First-principles data

formula & symmetry & theory & net spin moment [μ_B/atom] \\
\hline
KLa$_2$NbO$_6$ & C2/m & DFT (r2SCAN) & 0.00 \\